Computed values

*SiH3CH2CHCH2 → *CH2CHCH2 + *SiH3 on the Si-terminated (111) facet of NiSi2 was studied in rev-vdW-DF2, where its breaking C-Si bond distance at the TS equals 2.07 angstrom, its TS imaginary mode frequency with a frozen slab (absolute value) equals 217 cm-1, its Bader charge on the adsorbate in the transition state (net) equals -0.36 e and its E_ZPE(TS) − E_ZPE(IS) equals -0.07 eV.
the reaction vtms* → Si(CH3)3* + CH2CH* on Cu(111) (vtms: vinyltrimethylsilane, SiC5H12) was studied in rev-vdW-DF2, where its breaking C-Si bond distance at the TS equals 2.49 angstrom, its TS imaginary mode frequency with a frozen slab (absolute value) equals 93 cm-1, its Bader charge on the adsorbate in the transition state (net) equals -0.19 e and its E_ZPE(TS) − E_ZPE(IS) equals -0.02 eV.
Within rev-vdW-DF2, the reaction SiCl3CH3* → CH3* + SiCl3* on Si-terminated PtSi(011) (axes b < a < c) is found to have a breaking C-Si bond distance at the TS of 2.17 angstrom, a TS imaginary mode frequency with a frozen slab (absolute value) of 486 cm-1, a Bader charge on the adsorbate in the transition state (net) of -0.26 e and an E_ZPE(TS) − E_ZPE(IS) of -0.06 eV.
the SiHCH2CHCH2* fragmentation step giving CH2CHCH2* + SiH* on a NiSi(111) slab with an Ni/Si mixed termination was studied in rev-vdW-DF2, where its breaking C-Si bond distance at the TS equals 2.32 angstrom, its TS imaginary mode frequency with a frozen slab (absolute value) equals 234 cm-1, its Bader charge on the adsorbate in the transition state (net) equals -0.35 e and its E_ZPE(TS) − E_ZPE(IS) equals -0.05 eV.
Within rev-vdW-DF2, the reaction SiCHCH2* → CH2CH* + Si* on Al-terminated θ-CuAl2(001) (remark: the surface itself rearranges) is found to have a breaking C-Si bond distance at the TS of 2.37 angstrom, a TS imaginary mode frequency with a frozen slab (absolute value) of 204 cm-1, a Bader charge on the adsorbate in the transition state (net) of -2.30 e and an E_ZPE(TS) − E_ZPE(IS) of -0.05 eV.
SiClCH3(ads) → CH3(ads) + SiCl(ads) on Ni(111) was studied in rev-vdW-DF2, where its breaking C-Si bond distance at the TS equals 2.38 angstrom, its TS imaginary mode frequency with a frozen slab (absolute value) equals 176 cm-1, its Bader charge on the adsorbate in the transition state (net) equals 0.39 e and its E_ZPE(TS) − E_ZPE(IS) equals -0.03 eV.
Within rev-vdW-DF2, the dissociation of adsorbed SiCl2CH3 into adsorbed CH3 and SiCl2 on Si-terminated C49 TiSi2(021) (lattice parameters a < c < b) is found to have a breaking C-Si bond distance at the TS of 2.21 angstrom, a TS imaginary mode frequency with a frozen slab (absolute value) of 236 cm-1, a Bader charge on the adsorbate in the transition state (net) of -0.56 e and an E_ZPE(TS) − E_ZPE(IS) of -0.05 eV.
the reaction SiCl2CH3* → CH3* + SiCl2* on Si-terminated TiSi(210) (axes b < c < a) was studied in rev-vdW-DF2, where its breaking C-Si bond distance at the TS equals 3.02 angstrom, its TS imaginary mode frequency with a frozen slab (absolute value) equals 90 cm-1, its Bader charge on the adsorbate in the transition state (net) equals -0.83 e and its E_ZPE(TS) − E_ZPE(IS) equals -0.07 eV.
Within rev-vdW-DF2, Si(CH3)(OH)(ads) → CH3(ads) + SiOH(ads) on Mo(110) is found to have a breaking C-Si bond distance at the TS of 2.16 angstrom, a TS imaginary mode frequency with a frozen slab (absolute value) of 142 cm-1, a Bader charge on the adsorbate in the transition state (net) of -0.39 e and an E_ZPE(TS) − E_ZPE(IS) of -0.05 eV.
Within rev-vdW-DF2, the reaction cyclo[C(CH3)(SiI)CHCHCHCH]* → (MeCp)* + SiI* on Si-terminated ZrSi2(021) (axes c < a < b) is found to have a breaking C-Si bond distance at the TS of 2.30 angstrom, a TS imaginary mode frequency with a frozen slab (absolute value) of 142 cm-1, a Bader charge on the adsorbate in the transition state (net) of -0.70 e and an E_ZPE(TS) − E_ZPE(IS) of -0.05 eV.
Within rev-vdW-DF2, decomposition of surface-bound SiH2CH3 to CH3* and SiH2* on Ru/Si-terminated CsCl-type RuSi (110) is found to have a breaking C-Si bond distance at the TS of 2.36 angstrom, a TS imaginary mode frequency with a frozen slab (absolute value) of 147 cm-1, a Bader charge on the adsorbate in the transition state (net) of -0.11 e and an E_ZPE(TS) − E_ZPE(IS) of -0.05 eV.
Within rev-vdW-DF2, the surface reaction SiCH3(ads) + H(ads) → CH4(ads) + Si(ads) on Si-terminated IrSi(011) (lattice parameters b < a < c) is found to have a breaking C-Si bond distance at the TS of 2.17 angstrom, a C–H distance in the transition state, forming bond of 1.42 angstrom, a TS imaginary mode frequency with a frozen slab (absolute value) of 1127 cm-1, a Bader charge on the adsorbate in the transition state (net) of 0.53 e and an E_ZPE(TS) − E_ZPE(IS) of -0.04 eV.
Within rev-vdW-DF2, the dissociation step SiFCH3(a) → CH3(a) + SiF(a) on the Si-terminated (10-11) slab of hexagonal MoSi2 is found to have a breaking C-Si bond distance at the TS of 2.18 angstrom, a TS imaginary mode frequency with a frozen slab (absolute value) of 199 cm-1, a Bader charge on the adsorbate in the transition state (net) of -0.31 e and an E_ZPE(TS) − E_ZPE(IS) of -0.04 eV.
the reaction SiClCH3* → CH3* + SiCl* on Co/Si-terminated CoSi(100) was studied in rev-vdW-DF2, where its breaking C-Si bond distance at the TS equals 2.45 angstrom, its TS imaginary mode frequency with a frozen slab (absolute value) equals 113 cm-1, its Bader charge on the adsorbate in the transition state (net) equals 0.05 e and its E_ZPE(TS) − E_ZPE(IS) equals -0.02 eV.
Within rev-vdW-DF2, *SiF3CH3 → *CH3 + *SiF3 on the Si-terminated (110) facet of Mo3Si (remark: DFT didn't follow the whole path) is found to have a breaking C-Si bond distance at the TS of 2.41 angstrom, a TS imaginary mode frequency with a frozen slab (absolute value) of 174 cm-1, a Bader charge on the adsorbate in the transition state (net) of -0.65 e and an E_ZPE(TS) − E_ZPE(IS) of -0.04 eV.
the reaction SiCH2CHCH2(a) → CH2CHCH2(a) + Si(a) on CoSi2(111) (Si termination) was studied in rev-vdW-DF2, where its breaking C-Si bond distance at the TS equals 2.56 angstrom, its TS imaginary mode frequency with a frozen slab (absolute value) equals 87 cm-1, its Bader charge on the adsorbate in the transition state (net) equals -0.23 e and its E_ZPE(TS) − E_ZPE(IS) equals -0.04 eV.